Task: estimate the r2SCAN + spin-orbit coupling result for Tl10Hg3Cl16 (I4/m).
Answer: valence spin splitting 0.00 meV, valence spin splitting coefficient α 0.00 eV Å, conduction spin splitting 0.00 meV and conduction spin splitting coefficient α 0.00 eV Å

Task: estimate the r2SCAN + spin-orbit coupling result for Ba4SbAsI2 (P2/m).
Answer: valence spin splitting 0.00 meV, valence spin splitting coefficient α 0.00 eV Å, conduction spin splitting 0.00 meV and conduction spin splitting coefficient α 0.00 eV Å

Task: estimate the r2SCAN + spin-orbit coupling result for NaLi3Nb4O12 (Im-3).
Answer: valence spin splitting 0.00 meV, valence spin splitting coefficient α 0.00 eV Å, conduction spin splitting 0.00 meV and conduction spin splitting coefficient α 0.00 eV Å

Q: What does r2SCAN + spin-orbit coupling give for Sr4BiSbO (Cmcm)?
A: The valence spin splitting is 0.00 meV, the valence spin splitting coefficient α is 0.00 eV Å, the conduction spin splitting is 0.00 meV and the conduction spin splitting coefficient α is 0.00 eV Å.

Task: estimate the r2SCAN + spin-orbit coupling result for cubic KSbF6.
Answer: valence spin splitting 0.00 meV, valence spin splitting coefficient α 0.00 eV Å, conduction spin splitting 0.00 meV and conduction spin splitting coefficient α 0.00 eV Å

Task: estimate the r2SCAN + spin-orbit coupling result for Pb(NH3)2F2 (C2/m).
Answer: valence spin splitting 0.00 meV, valence spin splitting coefficient α 0.00 eV Å, conduction spin splitting 0.00 meV and conduction spin splitting coefficient α 0.00 eV Å

Task: estimate the r2SCAN + spin-orbit coupling result for ThS2 (Fm-3m).
Answer: valence spin splitting 0.00 meV, valence spin splitting coefficient α 0.00 eV Å, conduction spin splitting 0.00 meV and conduction spin splitting coefficient α 0.00 eV Å

Task: estimate the r2SCAN + spin-orbit coupling result for TlCaSeCl (R3m).
Answer: valence spin splitting 5 meV, valence spin splitting coefficient α 0.16 eV Å, conduction spin splitting 100 meV and conduction spin splitting coefficient α 0.52 eV Å

Task: estimate the r2SCAN + spin-orbit coupling result for Tl2TeI4Cl2 (C2/m).
Answer: valence spin splitting 0.00 meV, valence spin splitting coefficient α 0.00 eV Å, conduction spin splitting 0.00 meV and conduction spin splitting coefficient α 0.00 eV Å

Task: estimate the r2SCAN + spin-orbit coupling result for Ac2AlRhO6 (Fm-3m).
Answer: valence spin splitting 0.00 meV, valence spin splitting coefficient α 0.00 eV Å, conduction spin splitting 0.00 meV and conduction spin splitting coefficient α 0.00 eV Å

Task: estimate the r2SCAN + spin-orbit coupling result for K4InBr4Cl (I4/m).
Answer: valence spin splitting 0.00 meV, valence spin splitting coefficient α 0.00 eV Å, conduction spin splitting 0.00 meV and conduction spin splitting coefficient α 0.00 eV Å

Task: estimate the r2SCAN + spin-orbit coupling result for TlVO2(SO4)·3H2O (P21).
Answer: valence spin splitting 0.00 meV and conduction spin splitting 0.00 meV

Task: estimate the r2SCAN + spin-orbit coupling result for K3AcNb2O8 (P-3m1).
Answer: valence spin splitting 0.00 meV, valence spin splitting coefficient α 0.00 eV Å, conduction spin splitting 0.00 meV and conduction spin splitting coefficient α 0.00 eV Å

Task: estimate the r2SCAN + spin-orbit coupling result for C3H6BrLiN2 (P21/c).
Answer: valence spin splitting 0.00 meV, valence spin splitting coefficient α 0.00 eV Å, conduction spin splitting 0.00 meV and conduction spin splitting coefficient α 0.00 eV Å

Task: estimate the r2SCAN + spin-orbit coupling result for C6N4S2Cl2 (P21/c).
Answer: valence spin splitting 0.00 meV, valence spin splitting coefficient α 0.00 eV Å, conduction spin splitting 0.00 meV and conduction spin splitting coefficient α 0.00 eV Å

Q: What does r2SCAN + spin-orbit coupling give for La2MgH8 (Immm)?
A: The valence spin splitting is 0.00 meV, the valence spin splitting coefficient α is 0.00 eV Å, the conduction spin splitting is 0.00 meV and the conduction spin splitting coefficient α is 0.00 eV Å.

Task: estimate the r2SCAN + spin-orbit coupling result for KAgZnS2 (Cmme).
Answer: valence spin splitting 0.00 meV, valence spin splitting coefficient α 0.00 eV Å, conduction spin splitting 0.00 meV and conduction spin splitting coefficient α 0.00 eV Å

Task: estimate the r2SCAN + spin-orbit coupling result for Li3LaBi2S6 (C2/m).
Answer: valence spin splitting 0.00 meV, valence spin splitting coefficient α 0.00 eV Å, conduction spin splitting 0.00 meV and conduction spin splitting coefficient α 0.00 eV Å

Q: What does r2SCAN + spin-orbit coupling give for Mg3PN (P4/mbm)?
A: The valence spin splitting is 0.00 meV, the valence spin splitting coefficient α is 0.00 eV Å, the conduction spin splitting is 0.00 meV and the conduction spin splitting coefficient α is 0.00 eV Å.

Task: estimate the r2SCAN + spin-orbit coupling result for C6H20N2O8P2 (P21/c).
Answer: valence spin splitting 0.00 meV, valence spin splitting coefficient α 0.00 eV Å, conduction spin splitting 0.00 meV and conduction spin splitting coefficient α 0.00 eV Å

Q: What does r2SCAN + spin-orbit coupling give for CdTiTeO6 (P-31c)?
A: The valence spin splitting is 0.00 meV, the valence spin splitting coefficient α is 0.00 eV Å, the conduction spin splitting is 0.00 meV and the conduction spin splitting coefficient α is 0.00 eV Å.

Q: What does r2SCAN + spin-orbit coupling give for Zn2Te3O7(TeO3) (Pnma)?
A: The valence spin splitting is 0.00 meV, the valence spin splitting coefficient α is 0.00 eV Å, the conduction spin splitting is 0.00 meV and the conduction spin splitting coefficient α is 0.00 eV Å.

Q: What does r2SCAN + spin-orbit coupling give for Ra2H2Te (I4/mmm)?
A: The valence spin splitting is 0.00 meV, the valence spin splitting coefficient α is 0.00 eV Å, the conduction spin splitting is 0.00 meV and the conduction spin splitting coefficient α is 0.00 eV Å.

Q: What does r2SCAN + spin-orbit coupling give for K2PbGeBr6 (R3)?
A: The valence spin splitting is 7 meV, the valence spin splitting coefficient α is 0.36 eV Å, the conduction split off energy is 0.95 eV, the conduction spin splitting is 66 meV and the conduction spin splitting coefficient α is 1.0 eV Å.